Calculated properties

delta-ZrH2 in Fm-3m (r2SCAN structure) was studied in LAK + Boltzmann transport with a constant relaxation time (remark: the same calculation in r2SCAN missed its lab check on Hall coefficients for a constant mean free path; the lattice has imaginary phonons at 295 K in one or more functionals), where its low-field ordinary Hall constant at 295 K (positive if hole-like) equals -0.982 ×10⁻¹⁰ m³/C.
Within r2SCAN + Boltzmann transport with a constant relaxation time, Au3SrGe in P4/nmm, tetragonal (r2SCAN-optimized geometry) (remark: this method missed its lab check on Hall coefficients for a constant mean free path) is found to have a weak-field ordinary Hall coefficient at 295 K with the magnetic field along the a axis of -1.85 ×10⁻¹⁰ m³/C, a low-field ordinary Hall coeff. (295 K, B ∥ c, n-type negative) of -2.12 ×10⁻¹⁰ m³/C and an ordinary ⟨RH⟩ (295 K, B → 0, orientation average) of -1.94 ×10⁻¹⁰ m³/C.
Within r2SCAN + spin-orbit coupling + Boltzmann transport with a constant mean free path, Cr3Si-type Nb3Sb (r2SCAN-optimized geometry) (remark: the same calculation in r2SCAN missed its lab check; the mean Hall coefficient's sign depends on the scattering that is assumed) is found to have a low-field ordinary Hall constant at 295 K (positive if hole-like) of 5.35 ×10⁻¹⁰ m³/C.
Within PBEsol + Boltzmann transport with a constant mean free path, Sn2Al2Sr3 in Immm, orthorhombic (relaxed using the r2SCAN functional, a the shortest axis and c the longest) (remark: the same calculation in r2SCAN missed its lab check; a component's sign depends on the scattering that is assumed; so anisotropic that a polycrystal's value can lie far from the mean) is found to have a weak-field ordinary Hall coefficient at 295 K with the magnetic field along the a axis of -2.17 ×10⁻¹⁰ m³/C, an initial slope dρ_H/dB of the ordinary Hall resistivity for B ∥ b at 295 K (negative if electron-like) of -4.94 ×10⁻¹⁰ m³/C, a low-field ordinary Hall coeff. (295 K, B ∥ c, n-type negative) of 4.31 ×10⁻¹⁰ m³/C and an ordinary ⟨RH⟩ (295 K, B → 0, orientation average) of -0.934 ×10⁻¹⁰ m³/C.
Within r2SCAN + spin-orbit coupling + Boltzmann transport with a constant relaxation time, CaGe in Cmcm, orthorhombic (r2SCAN-relaxed structure, c < a < b) (remark: the same calculation in r2SCAN missed its lab check on Hall coefficients for a constant mean free path; the mean Hall coefficient's sign depends on the scattering that is assumed; so anisotropic that a polycrystal's value can lie far from the mean) is found to have a weak-field ordinary Hall coefficient at 295 K with the magnetic field along the a axis of -5.18 ×10⁻¹⁰ m³/C, an initial slope dρ_H/dB of the ordinary Hall resistivity for B ∥ b at 295 K (negative if electron-like) of 11.0 ×10⁻¹⁰ m³/C, a low-field ordinary Hall coeff. (295 K, B ∥ c, n-type negative) of 2.81 ×10⁻¹⁰ m³/C and an ordinary ⟨RH⟩ (295 K, B → 0, orientation average) of 2.89 ×10⁻¹⁰ m³/C.
Within r2SCAN + Boltzmann transport with a constant mean free path, AlPd2 in Pnma, orthorhombic (after r2SCAN structural relaxation, unit cell with b < a < c) (remark: this method missed its lab check; the mean Hall coefficient's sign depends on the scattering that is assumed; the bands' parts of the mean Hall coefficient nearly cancel, so unequal scattering could change even its sign) is found to have a weak-field ordinary Hall coefficient at 295 K with the magnetic field along the a axis of 0.812 ×10⁻¹⁰ m³/C, an initial slope dρ_H/dB of the ordinary Hall resistivity for B ∥ b at 295 K (negative if electron-like) of -1.70 ×10⁻¹⁰ m³/C, a low-field ordinary Hall coeff. (295 K, B ∥ c, n-type negative) of 0.012 ×10⁻¹⁰ m³/C and an ordinary ⟨RH⟩ (295 K, B → 0, orientation average) of -0.290 ×10⁻¹⁰ m³/C.
Within LAK + Boltzmann transport with a constant mean free path, Cu4TlS3 in P4/mmm, tetragonal (r2SCAN-optimized geometry) (remark: the same calculation in r2SCAN missed its lab check; so anisotropic that a polycrystal's value can lie far from the mean) is found to have a weak-field ordinary Hall coefficient at 295 K with the magnetic field along the a axis of 6.29 ×10⁻¹⁰ m³/C, a low-field ordinary Hall coeff. (295 K, B ∥ c, n-type negative) of 7.71 ×10⁻¹⁰ m³/C and an ordinary ⟨RH⟩ (295 K, B → 0, orientation average) of 6.76 ×10⁻¹⁰ m³/C.
InAuLi2 in F-43m, cubic (r2SCAN-optimized geometry) was studied in r2SCAN + spin-orbit coupling + Boltzmann transport with a constant mean free path (remark: the same calculation in r2SCAN missed its lab check), where its low-field ordinary Hall constant at 295 K (positive if hole-like) equals 0.652 ×10⁻¹⁰ m³/C.
Within r2SCAN + spin-orbit coupling + Boltzmann transport with a constant relaxation time, HfBi2 in Pnnm (r2SCAN structure, axes c < a < b) (remark: the same calculation in r2SCAN missed its lab check on Hall coefficients for a constant mean free path; without dispersion, so weakly bound layers or chains may lie too far apart; the mean Hall coefficient's sign depends on the scattering that is assumed; so anisotropic that a polycrystal's value can lie far from the mean) is found to have a weak-field ordinary Hall coefficient at 295 K with the magnetic field along the a axis of 3.55 ×10⁻¹⁰ m³/C, an initial slope dρ_H/dB of the ordinary Hall resistivity for B ∥ b at 295 K (negative if electron-like) of -29.7 ×10⁻¹⁰ m³/C, a low-field ordinary Hall coeff. (295 K, B ∥ c, n-type negative) of -46.8 ×10⁻¹⁰ m³/C and an ordinary ⟨RH⟩ (295 K, B → 0, orientation average) of -24.3 ×10⁻¹⁰ m³/C.
GaPtLu in Pnma, orthorhombic (after r2SCAN structural relaxation, unit cell with b < a < c) was studied in PBEsol + Boltzmann transport with a constant relaxation time (remark: the same calculation in r2SCAN missed its lab check on Hall coefficients for a constant mean free path; a component's sign depends on the scattering that is assumed; so anisotropic that a polycrystal's value can lie far from the mean), where its weak-field ordinary Hall coefficient at 295 K with the magnetic field along the a axis equals 4.06 ×10⁻¹⁰ m³/C, its initial slope dρ_H/dB of the ordinary Hall resistivity for B ∥ b at 295 K (negative if electron-like) equals 2.15 ×10⁻¹⁰ m³/C, its low-field ordinary Hall coeff. (295 K, B ∥ c, n-type negative) equals 0.817 ×10⁻¹⁰ m³/C and its ordinary ⟨RH⟩ (295 K, B → 0, orientation average) equals 2.34 ×10⁻¹⁰ m³/C.
MnP-type PdGe in Pnma (r2SCAN structure, axes b < a < c) was studied in r2SCAN + Boltzmann transport with a constant mean free path (remark: this method missed its lab check; a component's sign depends on the scattering that is assumed; the bands' parts of the mean Hall coefficient nearly cancel, so unequal scattering could change even its sign), where its weak-field ordinary Hall coefficient at 295 K with the magnetic field along the a axis equals -0.480 ×10⁻¹⁰ m³/C, its initial slope dρ_H/dB of the ordinary Hall resistivity for B ∥ b at 295 K (negative if electron-like) equals -3.05 ×10⁻¹⁰ m³/C, its low-field ordinary Hall coeff. (295 K, B ∥ c, n-type negative) equals -0.079 ×10⁻¹⁰ m³/C and its ordinary ⟨RH⟩ (295 K, B → 0, orientation average) equals -1.20 ×10⁻¹⁰ m³/C.
Within r2SCAN + Boltzmann transport with a constant relaxation time, α-molybdenum monoboride (r2SCAN-optimized geometry) (remark: this method missed its lab check on Hall coefficients for a constant mean free path) is found to have a weak-field ordinary Hall coefficient at 295 K with the magnetic field along the a axis of -1.19 ×10⁻¹⁰ m³/C, a low-field ordinary Hall coeff. (295 K, B ∥ c, n-type negative) of -0.309 ×10⁻¹⁰ m³/C and an ordinary ⟨RH⟩ (295 K, B → 0, orientation average) of -0.895 ×10⁻¹⁰ m³/C.
HgK in P-1, triclinic (relaxed using the r2SCAN functional, a the shortest axis and c the longest) was studied in r2SCAN + spin-orbit coupling + Boltzmann transport with a constant relaxation time (remark: the same calculation in r2SCAN missed its lab check on Hall coefficients for a constant mean free path; a component's sign depends on the scattering that is assumed; so anisotropic that a polycrystal's value can lie far from the mean), where its ordinary ⟨RH⟩ (295 K, B → 0, orientation average) equals -14.0 ×10⁻¹⁰ m³/C.
Al9Ni2Sr in P6/mmm, hexagonal (r2SCAN-optimized geometry) was studied in HSE06 + Boltzmann transport with a constant mean free path (remark: the same calculation in r2SCAN missed its lab check; the mean Hall coefficient's sign depends on the scattering that is assumed), where its weak-field ordinary Hall coefficient at 295 K with the magnetic field along the a axis equals -1.35 ×10⁻¹⁰ m³/C, its low-field ordinary Hall coeff. (295 K, B ∥ c, n-type negative) equals -4.02 ×10⁻¹⁰ m³/C and its ordinary ⟨RH⟩ (295 K, B → 0, orientation average) equals -2.24 ×10⁻¹⁰ m³/C.
LiTl in Pm-3m (r2SCAN structure) was studied in r2SCAN + Boltzmann transport with a constant mean free path (remark: this method missed its lab check; the bands' parts of the mean Hall coefficient nearly cancel, so unequal scattering could change even its sign), where its low-field ordinary Hall constant at 295 K (positive if hole-like) equals -0.111 ×10⁻¹⁰ m³/C.
Within HSE06 + Boltzmann transport with a constant mean free path, LiCo6Ge6 in P6/mmm (r2SCAN structure) (remark: the same calculation in r2SCAN missed its lab check; the mean Hall coefficient's sign depends on the scattering that is assumed; so anisotropic that a polycrystal's value can lie far from the mean) is found to have a weak-field ordinary Hall coefficient at 295 K with the magnetic field along the a axis of 1.75 ×10⁻¹⁰ m³/C, a low-field ordinary Hall coeff. (295 K, B ∥ c, n-type negative) of -5.09 ×10⁻¹⁰ m³/C and an ordinary ⟨RH⟩ (295 K, B → 0, orientation average) of -0.528 ×10⁻¹⁰ m³/C.
Within r2SCAN + Boltzmann transport with a constant relaxation time, Nb3Bi2S6 in P63/mcm, hexagonal (r2SCAN-optimized geometry) (remark: this method missed its lab check on Hall coefficients for a constant mean free path) is found to have a weak-field ordinary Hall coefficient at 295 K with the magnetic field along the a axis of 10.8 ×10⁻¹⁰ m³/C, a low-field ordinary Hall coeff. (295 K, B ∥ c, n-type negative) of 41.6 ×10⁻¹⁰ m³/C and an ordinary ⟨RH⟩ (295 K, B → 0, orientation average) of 21.1 ×10⁻¹⁰ m³/C.
Pd5B2 in C2/c, monoclinic (relaxed using the r2SCAN functional, b the shortest axis and a the longest) was studied in PBEsol + Boltzmann transport with a constant relaxation time (remark: the same calculation in r2SCAN missed its lab check on Hall coefficients for a constant mean free path; a component's sign depends on the scattering that is assumed), where its ordinary ⟨RH⟩ (295 K, B → 0, orientation average) equals 1.31 ×10⁻¹⁰ m³/C.
Within r2SCAN + Boltzmann transport with a constant mean free path, ZrTe3 (zirconium tritelluride) in P21/m, monoclinic (after r2SCAN structural relaxation, unit cell with b < a < c) (remark: this method missed its lab check; without dispersion, so weakly bound layers or chains may lie too far apart; a component's sign depends on the scattering that is assumed; so anisotropic that a polycrystal's value can lie far from the mean; numerically unsure, as it hardly conducts in one direction) is found to have an ordinary ⟨RH⟩ (295 K, B → 0, orientation average) of -23.1 ×10⁻¹⁰ m³/C.
TlPd5As in P4/mmm, tetragonal (r2SCAN-optimized geometry) was studied in HSE06 + Boltzmann transport with a constant mean free path (remark: the same calculation in r2SCAN missed its lab check; a component's sign depends on the scattering that is assumed), where its weak-field ordinary Hall coefficient at 295 K with the magnetic field along the a axis equals -2.30 ×10⁻¹⁰ m³/C, its low-field ordinary Hall coeff. (295 K, B ∥ c, n-type negative) equals 6.74 ×10⁻¹⁰ m³/C and its ordinary ⟨RH⟩ (295 K, B → 0, orientation average) equals 0.713 ×10⁻¹⁰ m³/C.
YPd2Si2 in I4/mmm (r2SCAN structure) was studied in HSE06 + Boltzmann transport with a constant relaxation time (remark: the same calculation in r2SCAN missed its lab check on Hall coefficients for a constant mean free path), where its weak-field ordinary Hall coefficient at 295 K with the magnetic field along the a axis equals 0.757 ×10⁻¹⁰ m³/C, its low-field ordinary Hall coeff. (295 K, B ∥ c, n-type negative) equals -1.06 ×10⁻¹⁰ m³/C and its ordinary ⟨RH⟩ (295 K, B → 0, orientation average) equals 0.153 ×10⁻¹⁰ m³/C.
Within PBEsol + Boltzmann transport with a constant relaxation time, ZrTi2O in Cmmm (r2SCAN structure, axes c < a < b) (remark: the same calculation in r2SCAN missed its lab check on Hall coefficients for a constant mean free path; the mean Hall coefficient's sign depends on the scattering that is assumed) is found to have a weak-field ordinary Hall coefficient at 295 K with the magnetic field along the a axis of -2.39 ×10⁻¹⁰ m³/C, an initial slope dρ_H/dB of the ordinary Hall resistivity for B ∥ b at 295 K (negative if electron-like) of 4.37 ×10⁻¹⁰ m³/C, a low-field ordinary Hall coeff. (295 K, B ∥ c, n-type negative) of -2.19 ×10⁻¹⁰ m³/C and an ordinary ⟨RH⟩ (295 K, B → 0, orientation average) of -0.071 ×10⁻¹⁰ m³/C.
Within HSE06 + Boltzmann transport with a constant mean free path, CaCu4P2 in P42/mnm (r2SCAN structure) (remark: the same calculation in r2SCAN missed its lab check; so anisotropic that a polycrystal's value can lie far from the mean) is found to have a weak-field ordinary Hall coefficient at 295 K with the magnetic field along the a axis of 4.38 ×10⁻¹⁰ m³/C, a low-field ordinary Hall coeff. (295 K, B ∥ c, n-type negative) of -19.4 ×10⁻¹⁰ m³/C and an ordinary ⟨RH⟩ (295 K, B → 0, orientation average) of -3.55 ×10⁻¹⁰ m³/C.
Within r2SCAN + spin-orbit coupling + Boltzmann transport with a constant relaxation time, HgPd5Se in P4/mmm, tetragonal (r2SCAN-optimized geometry) (remark: the same calculation in r2SCAN missed its lab check on Hall coefficients for a constant mean free path; a component's sign depends on the scattering that is assumed) is found to have a weak-field ordinary Hall coefficient at 295 K with the magnetic field along the a axis of 4.54 ×10⁻¹⁰ m³/C, a low-field ordinary Hall coeff. (295 K, B ∥ c, n-type negative) of 0.800 ×10⁻¹⁰ m³/C and an ordinary ⟨RH⟩ (295 K, B → 0, orientation average) of 3.29 ×10⁻¹⁰ m³/C.
In4Ni2Lu5 in Pbam, orthorhombic (r2SCAN-relaxed structure, c < a < b) was studied in PBEsol + Boltzmann transport with a constant relaxation time (remark: the same calculation in r2SCAN missed its lab check on Hall coefficients for a constant mean free path; so anisotropic that a polycrystal's value can lie far from the mean), where its weak-field ordinary Hall coefficient at 295 K with the magnetic field along the a axis equals -3.16 ×10⁻¹⁰ m³/C, its initial slope dρ_H/dB of the ordinary Hall resistivity for B ∥ b at 295 K (negative if electron-like) equals 2.19 ×10⁻¹⁰ m³/C, its low-field ordinary Hall coeff. (295 K, B ∥ c, n-type negative) equals 2.73 ×10⁻¹⁰ m³/C and its ordinary ⟨RH⟩ (295 K, B → 0, orientation average) equals 0.588 ×10⁻¹⁰ m³/C.
Within PBEsol + Boltzmann transport with a constant relaxation time, Pd13Tl9 in P-3m1 (r2SCAN structure) (remark: the same calculation in r2SCAN missed its lab check on Hall coefficients for a constant mean free path; a component's sign depends on the scattering that is assumed) is found to have a weak-field ordinary Hall coefficient at 295 K with the magnetic field along the a axis of -4.08 ×10⁻¹⁰ m³/C, a low-field ordinary Hall coeff. (295 K, B ∥ c, n-type negative) of -2.09 ×10⁻¹⁰ m³/C and an ordinary ⟨RH⟩ (295 K, B → 0, orientation average) of -3.42 ×10⁻¹⁰ m³/C.
Within HSE06 + Boltzmann transport with a constant relaxation time, La6Ge3I5 in C2/m, monoclinic (relaxed using the r2SCAN functional, b the shortest axis and a the longest) (remark: the same calculation in r2SCAN missed its lab check on Hall coefficients for a constant mean free path; without dispersion, so weakly bound layers or chains may lie too far apart; so anisotropic that a polycrystal's value can lie far from the mean) is found to have an ordinary ⟨RH⟩ (295 K, B → 0, orientation average) of -24.0 ×10⁻¹⁰ m³/C.
Within HSE06 + Boltzmann transport with a constant relaxation time, AlNi2Lu2 in Immm, orthorhombic (relaxed using the r2SCAN functional, a the shortest axis and c the longest) (remark: the same calculation in r2SCAN missed its lab check on Hall coefficients for a constant mean free path; so anisotropic that a polycrystal's value can lie far from the mean) is found to have a weak-field ordinary Hall coefficient at 295 K with the magnetic field along the a axis of -5.08 ×10⁻¹⁰ m³/C, an initial slope dρ_H/dB of the ordinary Hall resistivity for B ∥ b at 295 K (negative if electron-like) of 2.47 ×10⁻¹⁰ m³/C, a low-field ordinary Hall coeff. (295 K, B ∥ c, n-type negative) of 1.85 ×10⁻¹⁰ m³/C and an ordinary ⟨RH⟩ (295 K, B → 0, orientation average) of -0.253 ×10⁻¹⁰ m³/C.
Pd3CdO4 in Pm-3n, cubic (r2SCAN-optimized geometry) was studied in r2SCAN + spin-orbit coupling + Boltzmann transport with a constant mean free path (remark: the same calculation in r2SCAN missed its lab check; it has a gap, or nearly one, in some functional, so may be no metal; the mean Hall coefficient's sign depends on the scattering that is assumed), where its low-field ordinary Hall constant at 295 K (positive if hole-like) equals -17.6 ×10⁻¹⁰ m³/C.
Within LAK + Boltzmann transport with a constant relaxation time, KHg2-type Al2Sr (r2SCAN-relaxed structure, a < c < b) (remark: the same calculation in r2SCAN missed its lab check on Hall coefficients for a constant mean free path; a component's sign depends on the scattering that is assumed; so anisotropic that a polycrystal's value can lie far from the mean) is found to have a weak-field ordinary Hall coefficient at 295 K with the magnetic field along the a axis of 9.62 ×10⁻¹⁰ m³/C, an initial slope dρ_H/dB of the ordinary Hall resistivity for B ∥ b at 295 K (negative if electron-like) of 29.5 ×10⁻¹⁰ m³/C, a low-field ordinary Hall coeff. (295 K, B ∥ c, n-type negative) of 15.3 ×10⁻¹⁰ m³/C and an ordinary ⟨RH⟩ (295 K, B → 0, orientation average) of 18.1 ×10⁻¹⁰ m³/C.
CsAuCl3 in Pm-3m (r2SCAN structure) was studied in r2SCAN + Boltzmann transport with a constant mean free path (remark: this method missed its lab check; without dispersion, so weakly bound layers or chains may lie too far apart), where its low-field ordinary Hall constant at 295 K (positive if hole-like) equals 4.97 ×10⁻¹⁰ m³/C.
Cu4Y3Ge4 in Immm, orthorhombic (relaxed using the r2SCAN functional, a the shortest axis and c the longest) was studied in r2SCAN + spin-orbit coupling + Boltzmann transport with a constant mean free path (remark: the same calculation in r2SCAN missed its lab check; so anisotropic that a polycrystal's value can lie far from the mean), where its weak-field ordinary Hall coefficient at 295 K with the magnetic field along the a axis equals 5.54 ×10⁻¹⁰ m³/C, its initial slope dρ_H/dB of the ordinary Hall resistivity for B ∥ b at 295 K (negative if electron-like) equals 7.98 ×10⁻¹⁰ m³/C, its low-field ordinary Hall coeff. (295 K, B ∥ c, n-type negative) equals 12.1 ×10⁻¹⁰ m³/C and its ordinary ⟨RH⟩ (295 K, B → 0, orientation average) equals 8.55 ×10⁻¹⁰ m³/C.